First-principles data

Within r2SCAN+rVV10, the etch step (*O)Si(OH)3 + H2O(g) + H2O(g) → *OH + H2O(g) + Si(OH)4(g) (H2O breaking the last Si-O back bond, with a second H2O as the proton's relay; once the site has reacted with 2 H2O) on amorphous Si2N2O with 1.7 NH2, 3.4 OH and 3.4 NH per nm² (at the Si that starts bonded to O at 1.62, O at 1.62, O at 1.63 and O at 1.63 Å, whose 1.62 Å bond breaks, 1.18 nm² cell) (remark: its edge-sharing tetrahedra may be unusually reactive; one patch of a glass that a learned potential made; one site of one small amorphous model; the surface is metastable, as it has a lower form) is found to have a zero-point correction ΔE_ZPE to the energy of reaction from isolated reactants to isolated products of 0.01 eV.

Within HSE06 on r2SCAN geometries, an In atom (with a share of the trapped electrons; neighbours O at 2.04, 2.29, 2.41 and 2.55 Å; nearest metal In at 2.98 Å; 2.51 Å from the defect) at interstitial H (charge -1; as a hydroxyl; nearest metals In at 2.5 Å, In at 2.6 Å, In at 2.7 Å, In at 2.7 Å and In at 3.0 Å) in amorphous In-Ga-Zn oxide (In:Ga:Zn = 10:1:1) (remark: such values missed their lab check, which had only other elements; a learned potential made the glass; it may ionize in a larger cell; metals trap two of the electrons, and in HSE06 such forms are almost never as stable as charge +1; includes a lasting rearrangement of the glass) is found to have a C_Q(¹¹⁵In) of -546 MHz and an EFG tensor asymmetry of 0.21.

Within LAK on r2SCAN geometries, an In atom (bonded to 6 O; 3.57 Å from the defect) at an O vacancy holding one H (charge +1; as H on metal; the missing O was bonded to 3 In and 1 Zn; nearest metals Zn at 2.0 Å, In at 2.3 Å, In at 2.4 Å, In at 2.8 Å and In at 2.8 Å) in amorphous multicomponent oxide with In, Ga and Zn cations in a mole ratio of 5:1:6 (remark: such values missed their lab check, which had only other elements; a learned potential made the glass) is found to have a C_Q(¹¹⁵In) of 217 MHz.

A Zn atom (bonded to 4 O; 3.97 Å from the defect) at an O vacancy (charge 0; the missing O was bonded to 1 Ga and 2 Zn; nearest metals Zn at 1.3 Å, Ga at 1.6 Å, Zn at 1.7 Å, Zn at 3.4 Å and Ga at 3.5 Å) in Ga-Zn-O in the amorphous phase (Ga:Zn at. ratio 1:2) was studied in r2SCAN (remark: not checked against measurements; a learned potential made the glass; with the core hole its sign may differ), where its initial-state Zn 1s core-level shift (CLS) from the mean Zn binding energy in the defect-free film equals -0.26 eV and its Zn 1s BE shift (initial state only, same atom, defective minus pristine) equals -0.07 eV.

Within PBEsol on HSE06 geometries, a Cu interstitial neighboring Al replacing Hf in monoclinic HfO₂ (charge +1, spin 1/2, about C1 symmetry, nucleus: Al with 5 O at 1.79 to 2.13 Å and 1 Cu at 2.49 Å, part of the defect, 2.49 Å from the atom with the most spin) (remark: the isotropic part lacks core polarization) is found to have an isotropic component of the aluminum-27 hyperfine interaction of -6.21 MHz and an axial part b of the aluminum-27 hyperfine interaction (A∥ = A_iso + 2b) of 0.66 MHz.

The ligand transfer F* + Zn(CH3)2 → CH3* + ZnF(CH3), which hands CH3 to a top In atom (originally bonded to 3 O and 3 F) on fluorinated bixbyite In2O3(111), with 3.4 F per nm² (1.78 nm² cell) was studied in RPBE//r2SCAN+rVV10 (remark: r2SCAN+rVV10 missed its lab check on barriers; a higher saddle may lie on the way; the barrier may be largely the molecule's release from another site; the reagent may bind far more strongly at the surface's O), where its forward activation barrier starting from the adsorbed reactant equals 0.94 eV and its overall activation energy with desorption included, taken as the largest climb from any state to a later one equals 1.34 eV.

Within PBEsol, diffusion of the pair of substitutional S and a vacancy on Si sites along the (103)[010] symmetric tilt grain boundary in C11b WSi2 (remark: not checked against measurements) is found to have a segregation energy relative to the same defect in bulk WSi₂ (negative = favourable) of -1.12 eV.

Within CCSD(T)//ωB97X-D3(BJ), the gas-phase dissociative ionization e⁻ + Mo(acac) → Mo + acac⁺ (rearranged) + 2 e⁻ (acac: acetylacetonato) (remark: not checked against measurements; a ground state's spin is unsure) is found to have a thermodynamic threshold (T = 0 K) of 11.51 eV.

Within rev-vdW-DF2//r2SCAN+rVV10, the reaction O-H* + GaMe3 → O-GaMe2* + CH4 (first ligand exchange) on hydroxylated anatase-phase TiO₂ (001), terminal OH site density 4.7 per nm² (cell cross-section 1.28 nm² parallel to the surface) (remark: not checked against measurements) is found to have an energy of adsorption before reaction, with negative values for bound states of -0.73 eV, an energy change on going from the separated reactants to the separated products of -1.48 eV, a reaction energy for the lowest-energy site found, between separated reactants and separated products of -1.97 eV, an E_rxn with the gaseous product still adsorbed, relative to the separated reactants of -1.64 eV and an E_des of the gaseous product of 0.15 eV.

Within rev-vdW-DF2, the band of the Si-O stretch of O bonded to Al and Si (mixed with the Al-O stretch of O bonded to Al and Si; one mode per cell) at the reacting site after the step O-H* + SiMe3(NMe2) → O-SiMe3* + HNMe2 on AlN(10-10), with one OH on each top Al and one H on each top N (0.9 nm² cell) (remark: the product may have lower forms) is found to have a mean internuclear distance r of the bonds taking part in the stretch of 1.658 angstrom.

Within r2SCAN on HSE06 geometries, Al on Ga's site next to Li on Ga's site in wurtzite GaN [P63mc] (charge -1, spin 1/2, about C1 symmetry, nucleus: Ga with 4 N at 1.93 to 1.96 Å, 1.94 Å from the atom with the most spin, the higher in isotropic coupling's size of 2 such) is found to have a C_Q(⁶⁹Ga) of 14.8 MHz and an integrated spin magnetization in the atom's Voronoi volume of -0.007 electrons.

Ca-Hf co-doped h-BN-like AlN (8.33% Ca, 8.33% Hf of cation sites), constrained to be planar (in-plane lattice fixed to that of wurtzite (0001) at +2% biaxial strain, one Al₄₀Ca₄Hf₄N₄₈ special quasirandom structure) was studied in r2SCAN (remark: not checked against measurements), where its energy above the wurtzite film equals 243.8 meV per formula unit.

Within LAK on r2SCAN geometries, an O atom (bonded to 1 In and 2 Ga; 2.61 Å from the defect) at an O vacancy holding one H (charge -1; as H on metal; the missing O was bonded to 1 In, 2 Ga and 1 Zn; nearest metals Zn at 1.6 Å, Ga at 2.0 Å, Ga at 2.1 Å, In at 2.5 Å and Ga at 2.9 Å) in amorphous multicomponent oxide with In, Ga and Zn cations in a mole ratio of 2:3:1 (remark: such values missed their lab check; a learned potential made the glass; it may ionize in a larger cell; metals trap two of the electrons, and in HSE06 such forms are almost never as stable as charge +1) is found to have a nuclear quadrupole coupling constant C_Q of ¹⁷O of 4.92 MHz.

Li replacing Ga neighboring Be replacing Ga in β-Ga₂O₃ (energetically preferred configuration in each charge state) was studied in HSE06 (remark: not checked against measurements), where its ΔE^f (q = -1, E_F = E_v, hydrostatic, ΔV/V_0 = -1.5%) equals 0 meV, its ΔE^f (q = -1, E_F = E_v, hydrostatic, ΔV/V_0 = +1.5%) equals -19 meV, its change in defect formation energy at -2% biaxial strain in the (001) plane for charge state -1, with the Fermi level at the VBM equals -75 meV, its change in defect formation energy at +2% biaxial strain in the (001) plane for charge state -1, with the Fermi level at the VBM equals -192 meV, its ΔE_f (q = -1, E_F = E_VBM) at -1% strain under uniaxial stress along [100] equals -14 meV and its ΔE_f (q = -1, E_F = E_VBM) at +1% strain under uniaxial stress along [100] equals 2 meV.

Within PBEsol, the band of the Mo-F stretch of F bonded to Al and Mo (the 3rd highest in wavenumber of 3 such; one mode per cell) at the reacting site after the step MoF6 → MoF5* + F* on clean Al(111) (cell covering 1.1 square nanometres) (remark: such values missed their lab check in r2SCAN+rVV10; the product may have lower forms) is found to have a harmonic frequency of 305 cm-1.

Within transition-state theory on RPBE//r2SCAN+rVV10, the etch step (*N)3Si(NH2) + HF(g) + H2O(g) → (*N)3SiF + H2O(g) + NH3(g) (HF replacing NH2, with H2O as the proton's relay) on β-Si3N4(10-10) with 4.5 NH2 and 4.5 NH per nm² (1.32 nm² cell) (remark: r2SCAN+rVV10 missed its lab check on barriers; a proton is already shared or passed in the adsorbed state; this method's largest rise lies between other states) is found to have a log10 of the rate constant in s⁻¹ for reaction from the adsorbed state at 25 °C of -0.8, a log10 of the rate constant in s⁻¹ for reaction from the adsorbed state at 250 °C of 5.6 and a log10 of the rate constant in s⁻¹ for reaction from the adsorbed state at 600 °C of 9.1.

cubic V [Im3̄m, No. 229] (tensile axis ∥ [111], all other σ_ij = 0) was studied in r2SCAN (remark: past the first instability in r2SCAN), where its lateral strain ε_lat parallel to [11̄0] at 27.5% axial extension equals -7.7 %, its lateral strain ε_lat parallel to [11̄0] at 30% axial extension equals -8.1 %, its lateral strain ε_lat parallel to [11̄0] at 32.5% axial extension equals -8.5 %, its lateral strain ε_lat parallel to [11̄0] at 35% axial extension equals -8.9 %, its lateral strain ε_lat parallel to [11̄0] at 37.5% axial extension equals -9.4 % and its lateral strain ε_lat parallel to [11̄0] at 40% axial extension equals -9.8 %.

Within HSE06 on r2SCAN geometries, an O atom (bonded to 2 In and 2 Zn at 1.88 to 2.22 Å) in amorphous multicomponent oxide with In, Ga and Zn cations in a mole ratio of 2:1:3 (quenched, defect-free, sample ID 3) (remark: such values missed their lab check; a learned potential made the glass) is found to have a nuclear quadrupole coupling constant C_Q of ¹⁷O of 3.41 MHz.

Os replacing Zr in monoclinic ZrO₂ [P2₁/c, No. 14] (charge +3, spin 1/2, about C1 symmetry, nucleus: Zr with 7 O at 2.04 to 2.30 Å, 3.48 Å from the atom with the most spin) was studied in DD-PBE0 on HSE06 geometries, where its integrated spin magnetization in the atom's Voronoi volume equals 0.005 electrons.

Within r2SCAN, N replacing O neighboring Mg replacing Al in rhombohedral LaAlO₃ [R3̄c, No. 167] (energetically preferred configuration in each charge state) (remark: rough, as the host's stress is far from linear; not checked against measurements) is found to have a relaxation volume of the defect with charge +2, electron chemical potential at the VBM of 17.8 Å3, a V_rel (q = +2, E_F = CBM) of 16.0 Å3, a strain derivative of the defect formation energy, dE_f/dε, for biaxial tension in the (001) plane, q = +2, E_F at the VBM of -422 meV/%, a strain derivative of the defect formation energy for uniaxial stress along [100] (tensile strain positive), charge state +2, E_F at the VBM, minimum over defect orientations of -140 meV/% and an upper limit over orientations of the formation energy vs. tensile strain slope, uniaxial stress along [100], charge +2, Fermi energy at the valence band edge of -40 meV/%.

Within HSE06 on r2SCAN geometries, an O atom (neighbours Ga at 1.82 Å (which has 4 O), Zn at 1.89 Å (3 O), Ga at 1.89 Å (4 O); 2.89 Å from the defect) at an O vacancy (charge +2; the missing O was bonded to 2 Ga and 2 Zn; nearest metals Ga at 1.9 Å, Zn at 2.2 Å, Zn at 2.3 Å, Ga at 3.3 Å and Zn at 3.6 Å) in Ga-Zn-O in the amorphous phase (Ga:Zn at. ratio 1:1) (remark: such values missed their lab check; a learned potential made the glass; includes a lasting rearrangement of the glass) is found to have a nuclear quadrupole coupling constant C_Q of ¹⁷O of 6.20 MHz and an EFG tensor asymmetry of 0.75.

An O atom (neighbours Ga at 1.85 Å (which has 4 O), Zn at 2.07 Å (5 O), Zn at 2.12 Å (5 O), In at 2.18 Å (6 O)) in amorphous-phase InGaZnO₄ (melt-quench model no. 6, without defects, 1 eV smearing, energy calibration from the experimental ZnO peak position) was studied in r2SCAN with half a core hole (remark: not checked against measurements; a learned potential made the glass), where its oxygen K-edge photoabsorption cross section at peak 1 of 3 equals 1.16 Mb, its O K-edge absorption cross section at the 2nd of 3 peaks equals 1.09 Mb and its oxygen K-edge X-ray absorption cross section at peak 3 of 3 equals 0.58 Mb.

Within r2SCAN+rVV10, single Sr atom on unsupported 1H-phase MoTe₂ monolayer with one substitutional O at an upper-face Te site (adsorption from the upper side, 63 sheet atoms per supercell) is found to have a HOMO energy relative to the vacuum level on the atom's side of -3.66 eV and a LUMO energy referenced to vacuum at the atom-bearing face of -3.27 eV.

Silver atoms randomly occupying iridium lattice sites in cubic Ir [Fm3̄m, No. 225] (c = 12.0/100 per lattice site) was studied in PBEsol, where its density ρ equals 21.1 g/cm3 and its (V − V_perfect)/V_perfect at equal number of lattice sites (uncertainty ≥ 0.5 pp) equals 1.7 %.